Task: estimate the DFT-r2SCAN result for Ta2Bi4PbO11Te (space group Pmc2_1, no. 26).
Answer: net magnetic moment μ 0.00 μ_B/atom

Task: estimate the DFT-r2SCAN result for Cr4SiB4 (space group Immm, no. 71).
Answer: net magnetic moment μ 0.00 μ_B/atom

Task: estimate the DFT-r2SCAN result for MoNiN2 (space group P6_3/mmc, no. 194).
Answer: net magnetic moment μ 0.00 μ_B/atom

Q: What does DFT-r2SCAN give for Os4Re4Ge13 (space group C2/c, no. 15)?
A: The net magnetic moment μ is 0.00 μ_B/atom.

Task: estimate the DFT-r2SCAN result for MoSi12As6 (space group R-3, no. 148).
Answer: net magnetic moment μ 0.00 μ_B/atom

Q: What does DFT-r2SCAN give for TmZr2 (space group P6/mmm) (remark: 4f moments left out)?
A: The net magnetic moment μ is 0.00 μ_B/atom.

Q: What does DFT-r2SCAN give for Sn2Al3LaO8 (space group Pn-3m, no. 224)?
A: The net magnetic moment μ is 0.00 μ_B/atom.

Q: What does DFT-r2SCAN give for cubic tricobalt tetraselenide (remark: the magnetic order is undecided)?
A: The net magnetic moment μ is 0.00 μ_B/atom.